Crystal; System; Functional; Remark; Quadrupole coupling C_Q of ¹⁷O [MHz]; Field-gradient asymmetry η
low-density a-InGaZnO4 (ρ = 5.24 g/cm³); "O atom (bonded to 1 In, 1 Ga and 2 Zn; 2.77 Å from the defect) at an O vacancy holding two H (charge 0; as two H on metals; the missing O was bonded to 2 In and 1 Ga; nearest metals Ga at 1.8 Å, In at 2.3 Å, In at 2.4 Å, Ga at 3.2 Å and Ga at 3.4 Å)"; DFT-r2SCAN; "such values missed their lab check; a learned potential made the glass"; 4.74; 0.40